Calculated properties

DD-r2SCAN + one-dimensional multiphonon theory with HSE06 coupling predicts that C on N's site next to a vacancy of N in β-Si3N4 [P63/m] (on the N site with 3 Si neighbours at a mean 1.73 Å and the N site with 3 Si neighbours at a mean 1.74 Å, net spin 1 μB at charge +1 and 0 μB at charge 0, in a metastable form at charge +1) (remark: one charge is never the lowest (negative U); one vibration describes it poorly; such values missed their lab check badly, and real capture can be far faster) has a direct multiphonon capture cross-section at 300 K (hole capture at charge 0) of 6.3e-16 cm².
PBEsol on HSE06 geometries predicts that Ti on Ga's site in zinc-blende GaAs [F-43m] (charge -1, spin 1, about Td symmetry, nucleus: Ti with 4 As at 2.54 Å, part of the defect and with the most spin) (remark: transition-metal guests' couplings missed their lab check; the orbital term is left out, and may be large) has an axial ⁴⁷Ti hyperfine coupling b (A∥ = a + 2b) of 0.00 MHz.
DD-r2SCAN gives Zr on Al's site next to interstitial H in α-Al2O3 [R-3c] (in its lowest form at each charge) (remark: not checked against measurements) a transition level above valence band (0/-1) of 8.12 eV, a pressure coefficient of the transition level's height above the valence band (0/-1) of 16 meV/GPa and a pressure coefficient of the transition level's depth below the conduction band (0/-1) of 34 meV/GPa.
ωB97M-V//ωB97X-D3(BJ) gives the gas-phase dissociative electron attachment e⁻ + MnCp(CO)(NCMe) → MnCp(CO)⁻ + MeCN (NCMe: acetonitrile) (remark: not checked against measurements; a ground state's spin is unsure; spin-contaminated) a thermochemical threshold energy at 0 K of 0.04 eV.
PBEsol on r2SCAN geometries gives beryllium incorporated on the carbon sublattice (Be_C) in TiC (titanium monocarbide) [Fm-3m] (remark: not checked against measurements) a solution energy (against bulk Be and diamond) of 2.71 eV.
HSE06 gives a manganese–nitrogen defect pair (Mn_Ga–N_i) in wurtzite gallium(III) nitride (charge 0, spin 5/2, about C1 symmetry, nucleus: N with 1 N at 1.30 Å, 1 Ga at 1.85 Å and 1 Mn at 1.89 Å, part of the defect, 1.89 Å from the atom with the most spin) (remark: a state with opposed spins is lower; not HSE06's ground state) a principal ¹⁴N hyperfine value (smallest in size) of -1.67 MHz, a principal ¹⁴N hyperfine value (middle in size) of -5.10 MHz, a principal ¹⁴N hyperfine value (largest in size) of 18.3 MHz and a core-polarization part of the isotropic ¹⁴N hyperfine coupling of -5.30 MHz.
r2SCAN+rVV10 predicts that a C atom (bonded to 3 H and Si; one of 5 alike) of intact adsorbed SiMe3(NHSiMe3) on fluorinated monoclinic HfO2(001), with 7.6 bridging F per nm² (coverage 0.95 per nm²) (remark: one of several forms of this termination; the surface is metastable, as it has a lower form) has a bond length C-H of 1.09 Å, a bond length C-Si of 1.86 Å and a height above the adsorbate-free surface's top heavy atom of 3.5 Å.
r2SCAN+rVV10 predicts that antipolar Pbca-HfO2 with 6.25% of the host cations replaced by barium and 6.25% by tungsten (stress-free, Hf28Ba2W2O64 SQS supercell, one configuration) has an effective coordination number of Ba of 7.1, a mean bond length of Ba of 2.497 Å, an effective coordination number of Hf of 6.6, a mean bond length of Hf of 2.134 Å, an effective coordination number of W of 6.5 and a mean bond length of W of 1.982 Å.
HSE06-D3(BJ)//r2SCAN+rVV10 gives the reaction Sn-O-H* + ZrCl4 → Sn-O-ZrCl3* + HCl (next cycle's ligand exchange; following O-H* + SnCl4 → O-SnCl3* + HCl and then O-SnCl3* + H2O → O-SnCl2(OH)* + HCl and then O-SnCl2(OH)* + H2O → O-SnCl(OH)2* + HCl and then O-SnCl(OH)2* + H2O → O-Sn(OH)3* + HCl; the grafted Sn is bonded to one O and one OH of the surface) on α-cristobalite SiO2(101) surface with 4.9 single silanol groups/nm² (calculated in a cell of 1.63 square nanometers) (remark: r2SCAN+rVV10 missed its lab check on barriers; a lower path may exist; the starting surface has a lower form) an activation barrier (from the adsorbed state) of 1.06 eV, a transition-state energy (relative to the separated reactants) of -0.79 eV, a reverse barrier (from the adsorbed products) of 0.02 eV and an overall barrier (largest rise from any state to a later one, desorption included) of 1.43 eV.
HSE06 on r2SCAN geometries gives a recoiling B atom in BN [F-43m] (bonded to 4 N, 184-atom cell at 0 K, kicked about 3° off [111], 3° from pointing at a bonded neighbour, on a line that passes 0.1 Å from the N atom 1.6 Å ahead, one trajectory after a recoil of 39.1 eV) (remark: not checked against measurements) an energy stored in the relaxed damage of 14.51 eV.
HSE06 on r2SCAN geometries predicts that a Ga atom (bonded to 4 O; to 5 O without the defect; 2.10 Å from the defect) at an O vacancy (charge 0; the missing O was bonded to 3 Ga; nearest metals Ga at 2.1 Å, Ga at 2.1 Å, Ga at 2.3 Å, Ga at 3.0 Å and Ga at 3.2 Å) in Ga2O3 in the amorphous state (remark: such values missed their lab check; a learned potential made the glass) has a quadrupole coupling C_Q of ⁷¹Ga of 17.0 MHz.
PBEsol predicts that a single tin adatom at the B-type step edge, with its triangular microfacet, on hafnium (0001) has a distance to the nearest Hf atom (at the step's foot) of 2.92 Å and a magnitude of its Hirshfeld spin moment (at the step's foot) of 0.00 μB.
DD-PBE0 on HSE06 geometries predicts that a gallium–tellurium defect pair (Ga_Si–Te_Si) in diamond cubic silicon [Fd-3m] (charge 0, spin 1/2, about C3v symmetry, nucleus: Si with 4 Si at 2.35 to 2.36 Å, 5.77 Å from the atom with the most spin, mean of 6 alike) (remark: the cell is far too small for this state; sensitive to the k-mesh; the isotropic part lacks core polarization) has an isotropic ²⁹Si hyperfine coupling a of -20.9 MHz and an axial ²⁹Si hyperfine coupling b (A∥ = a + 2b) of -0.31 MHz.
ωB97M-V/SMD//B3LYP-D4 predicts that aqueous H2F3⁻ scission of the Si-O bond of Si(OH)2-O within the cyclic cluster Si(OH)2O(SiH2O)4, a SiO2 model (3 additional explicit H₂O, etchant at 1 mol L⁻¹, associative reaction path) (remark: this method missed its lab check) has an electronic energy of the reactant complex relative to the separated reactants of -62.3 kJ/mol, an electronic energy of the first transition state relative to the separated reactants (Si-F forms and H transfer) of -39.1 kJ/mol, an electronic energy of the intermediate relative to the separated reactants (adduct) of -56.5 kJ/mol, an electronic energy of the second transition state relative to the separated reactants (Si-O breaks and 2 H transfers) of -36.2 kJ/mol and an electronic energy of the product complex relative to the separated reactants of -71.8 kJ/mol.
ωB97M-V/SMD//B3LYP-D4 predicts that Si–O bond hydrolysis of SiH2(SiH3)–OH (Si cluster model) in water (3 additional explicit water molecules, pure water, associative mechanism) (remark: this method missed its lab check; in ωB97M-V/SMD it lies below a neighboring minimum, so is no barrier from that side) has a Gibbs energy of the first transition state relative to the separated reactants (Si-O forms and 2 H transfers, 25 °C) of 92.5 kJ/mol and a Gibbs energy of the second transition state relative to the separated reactants (Si-O breaks and 2 H transfers, 25 °C) of 91.9 kJ/mol.
PBEsol ΔSCF on r2SCAN+rVV10 geometries predicts that a Si atom (in C2H6Si; bonded to 2 C, and to 3 Ta of the surface) of reacted SiMe3Cl (split into C2H6Si (on Ta), CH3 (on Ta) and Cl (on Ta)) on bare θ-TaN(0001), ending in Ta (adsorption density 1.12 nm⁻²) (remark: its lab check passed, but had no case like this; the surface is metastable, as it has a lower form; other products may be lower) has a core-level Si 2p3/2 binding energy (from the Fermi level, calibrated to one measured line) of 99.49 eV.
RPBE//rev-vdW-DF2 gives CH3OH* → CH3O* + H* on Ir(111) precovered with 7.8 CO/nm² (1.03 nm² of surface per periodic cell) (remark: the layer rearranges into a higher form than its reference, and a lower one may exist) a reverse activation barrier from the separately adsorbed products of 0.56 eV, an energy of the transition state relative to the gas-phase reactant of 1.56 eV and an energy of the transition state less that on the clean surface, both relative to the gas of 0.80 eV.
r2SCAN on r2SCAN+rVV10 geometries gives one H2 molecule in Si52N56H16 supercell representing Si-rich amorphous SiN:H with 13 at% H (energetically preferred site in one glass model, centered 2.18 Å from the nearest atom of the unperturbed network, closest approach H–H at 2.05 Å) (remark: not checked against measurements; the glass is a bond-switching model) a solution energy (from the free gas, negative if bound) of 0.02 eV.
HSE06 on r2SCAN geometries predicts that an O atom (bonded to 1 In and 2 Ga; 3.28 Å from the defect) at an O vacancy holding one H (charge -1; as H on metal; the missing O was bonded to 3 Ga; nearest metals Ga at 1.6 Å, Ga at 1.7 Å, Ga at 2.1 Å, Ga at 3.4 Å and Ga at 3.5 Å) in amorphous 1:4:1 indium-gallium-zinc oxide (remark: such values missed their lab check; a learned potential made the glass; metals trap two of the electrons, and in HSE06 such forms are almost never as stable as charge +1) has a quadrupole coupling C_Q of ¹⁷O of 5.58 MHz.
r2SCAN gives N bound to the Si vacancy in TaSi2 (tantalum disilicide) [P6_222] (remark: not checked against measurements) a log10 of the vacancies per host atom needed to trap half of the N (100 °C) of -16.7, a log10 of the vacancies per host atom needed to trap half of the N (400 °C) of -9.6 and a log10 of the vacancies per host atom needed to trap half of the N (800 °C) of -6.2.
DD-PBE0 predicts that fluorine interstitial (F_i) in amorphous Ga-Zn oxide with Ga:Zn = 1:1 (remark: a learned potential made the glass; not checked against measurements; a lower hop is often missed; one hop doesn't show how mobile it is) has a standard deviation over sites of the lowest single-hop barrier (charge -1, F moves to another place) of 0.48 eV.
rev-vdW-DF2 gives the elementary step HCOOH* → HCO* + OH* over Mo(321) in the presence of 3.0 preadsorbed (CH3)3CN species per nm² (1.67 nm² of surface per periodic cell) (remark: this method missed its lab check on clean surfaces' barriers; the layer rearranges into a lower form than its reference; the layer has a lower arrangement that the search missed; counts from the reactant's rearranged layer; the top may be too high, as its layer is in a higher form than the reactant's; the search may have missed a lower arrangement of the layer) an activation barrier from the adsorbed reactant of 0.37 eV.
PBEsol on HSE06 geometries gives a fluorine–hafnium defect pair (F_O–Hf_Ge) in α-quartz germania [P3_121] (charge 0, spin 1/2, about C1 symmetry, nucleus: O with 1 Ge at 1.73 Å and 1 Hf at 1.93 Å, 3.39 Å from the atom with the most spin) (remark: this charge is never the stable one) an isotropic ¹⁷O hyperfine coupling a of -19.8 MHz, an axial ¹⁷O hyperfine coupling b (A∥ = a + 2b) of -1.58 MHz, a quadrupole coupling eQVzz/h of ¹⁷O of -5.45 MHz and a net spin on the atom (in its Voronoi cell) of 0.026 electrons.
rev-vdW-DF2//r2SCAN+rVV10 gives the reaction 1/2 H2(g) → H(surface) on 4H-SiC(000-1) surface with every top C atom bearing one H, once 2.0 H/nm² have been adsorbed (simulation cell with a 0.98 nm² cross-section parallel to the surface) (remark: r2SCAN+rVV10 missed its lab check on metals; a rebuilt layer, which a real surface needn't reach; on the hexagonally stacked one of this polytype's two terraces) a mean reaction energy (from zero up to this coverage) of 0.34 eV.